Calculated properties

DFT-PBEsol gives Mn2Fe3Pt2Ni3 [P4mm] (remark: not the ground state) a transverse speed of sound in a polycrystal of 3.024 km/s and an elastic Debye temperature of 437.6 K.

DFT-PBEsol predicts that NaAgInGaTe4 [I-4] has a transverse speed of sound in a polycrystal of 1.324 km/s and an elastic Debye temperature of 138.6 K.

PET-MAD-S 1.6+D3(BJ) (machine-learned potential) predicts that Mg4Zn2S4TeSe [Cm] has a transverse speed of sound in a polycrystal of 2.523 km/s and an elastic Debye temperature of 295.1 K.

DFT (r2SCAN) predicts that TiCu2Ni3 [Imm2] has a transverse speed of sound in a polycrystal of 3.216 km/s and an elastic Debye temperature of 470.1 K.

PET-MAD-S 1.6 (machine-learned potential) predicts that ZnGa2PoTe3 [Cm] has a transverse speed of sound in a polycrystal of 1.870 km/s and an elastic Debye temperature of 196.3 K.

DFT (r2SCAN) predicts that GaAl3As2PBi [Cm] has a transverse speed of sound in a polycrystal of 2.961 km/s and an elastic Debye temperature of 338.1 K.

SevenNet-0 (machine-learned potential) gives Cs2Ru4As3P [Amm2] a transverse speed of sound in a polycrystal of 1.652 km/s and an elastic Debye temperature of 189.1 K.

hybrid DFT (HSE06) gives Nb2Ru2CN [Imma] a transverse speed of sound in a polycrystal of 4.454 km/s and an elastic Debye temperature of 644.7 K.